monoclinic intermetallic YTiCu₃Pd₃ (Pm); MS-PBEl (remark: doubtful: it includes the strain energy of another functional's geometry); formation energy per atom: -0.4 eV atom⁻¹
monoclinic magnesium molybdenum tungsten selenide (Mg₂MoWSe₈) (P2); hybrid DFT (HSE06) (remark: doubtful: it includes the strain energy of another functional's geometry); formation energy per atom: -0.5 eV atom⁻¹
trigonal Mg₆Se₂STe₃ (P31m); revTPSS; formation energy per atom: -1.1 eV atom⁻¹
Ba2AuP (Fm-3m); hybrid DFT (HSE06); formation energy per atom: -0.9 eV atom⁻¹
hexagonal Zr₁₂Ir₂Te₃Se (P6̄); SOGGA (remark: doubtful: it includes the strain energy of another functional's geometry); formation energy per atom: -0.8 eV atom⁻¹
monoclinic intermetallic IrBi₂ (C2/m); MACE-MPA-0 (machine-learned potential); formation energy per atom: 0.0 eV atom⁻¹
Zr2Mn3Ge4 (Fmmm); DFT (r2SCAN) (remark: doubtful: it includes the strain energy of another functional's geometry); formation energy per atom: -0.4 eV atom⁻¹
tetragonal titanium vanadium germanide (TiV₂Ge₂) (P4/mbm); DFT (LDA) (remark: doubtful: it includes the strain energy of another functional's geometry); formation energy per atom: -0.4 eV atom⁻¹
Pt3Au (Pmmm); DFT (r2SCAN); formation energy per atom: 0.1 eV atom⁻¹
orthorhombic magnesium mercury sulfide (MgHg₂S₃) (Cmc2₁); DFT (r2SCAN); formation energy per atom: -0.7 eV atom⁻¹
monoclinic Mo₃WSe₄S₄ (Cm); r2SCAN+D3(BJ); formation energy per atom: -0.9 eV atom⁻¹
tetragonal intermetallic Sr₂Ag₂In (P4/mbm); hybrid DFT (HSE06) (remark: doubtful: it includes the strain energy of another functional's geometry); formation energy per atom: -0.3 eV atom⁻¹
tetragonal intermetallic FePd₈ (I4/mmm); hybrid DFT (HSE06) (remark: doubtful: it includes the strain energy of another functional's geometry); formation energy per atom: -0.2 eV atom⁻¹
CoTeO3 (Pnma); DFT-PBEsol (remark: not the ground state); formation energy per atom: -0.9 eV atom⁻¹
SrPdNiZn (R3m); hybrid DFT (HSE06) (remark: doubtful: it includes the strain energy of another functional's geometry); formation energy per atom: -0.4 eV atom⁻¹
orthorhombic titanium copper boride (TiCuB) (Cmcm); PET-OMAD-S (machine-learned potential); formation energy per atom: -0.6 eV atom⁻¹
monoclinic Ba₂MgB₂S₆ (C2/m); DFT (r2SCAN); formation energy per atom: -1.5 eV atom⁻¹
rhombohedral intermetallic TaNi₃ (R3̄m); rVV10 (remark: doubtful: it includes the strain energy of another functional's geometry); formation energy per atom: -0.3 eV atom⁻¹
hexagonal yttrium manganese aluminum germanide (Y₃MnAl₃Ge₂) (P6̄2m); DFT (r2SCAN) (remark: doubtful); formation energy per atom: -0.7 eV atom⁻¹
monoclinic CuAlSTe (Cc); hybrid DFT (HSE06); formation energy per atom: -0.7 eV atom⁻¹
W3OsS4 (P-1); DFT (LDA) (remark: doubtful: it includes the strain energy of another functional's geometry); formation energy per atom: -0.4 eV atom⁻¹
monoclinic intermetallic NbW₃Mo₆ (P2₁/m); hybrid DFT (HSE06) (remark: doubtful: it includes the strain energy of another functional's geometry); formation energy per atom: -0.1 eV atom⁻¹
hexagonal intermetallic Ta₆FeGa₂ (P6̄2m); DFT (r2SCAN); formation energy per atom: -0.2 eV atom⁻¹
Sn3ZnO4 (Amm2); BEEF-vdW (remark: doubtful: it includes the strain energy of another functional's geometry); formation energy per atom: -1.2 eV atom⁻¹
orthorhombic vanadium cobalt nickel silicide (VCo₂NiSi₅) (Imm2); DFT (r2SCAN); formation energy per atom: -0.4 eV atom⁻¹
tetragonal zirconium tantalum cobalt silicide (ZrTaCoSi₂) (I4̄m2); PET-OMat-S (machine-learned potential); formation energy per atom: -0.5 eV atom⁻¹
SrRh2SiGe (P4/nmm); r2SCAN-L (remark: doubtful: it includes the strain energy of another functional's geometry); formation energy per atom: -0.8 eV atom⁻¹
tetragonal hafnium cobalt silicide (HfCoSi) (P4/nmm); r2SCAN+rVV10; formation energy per atom: -0.8 eV atom⁻¹
triclinic intermetallic Ti₅Mo (P1̄); WC (remark: doubtful: it includes the strain energy of another functional's geometry); formation energy per atom: 0.0 eV atom⁻¹
rhombohedral intermetallic Sr₄MgIn₃ (R3̄m); DFT-PBEsol; formation energy per atom: -0.4 eV atom⁻¹
monoclinic molybdenum rhenium sulfide (MoReS₄) (C2/m), nanosheet, 1-layer-thick film; MACE-MPA-0 (machine-learned potential) (remark: doubtful: it includes the strain energy of another functional's geometry); formation energy per atom: -0.6 eV atom⁻¹
orthorhombic SnSi₄C₃Ge₂ (Imm2), nanosheet, 1-layer-thick film; optB88-vdW (remark: doubtful: it includes the strain energy of another functional's geometry); formation energy per atom: 0.3 eV atom⁻¹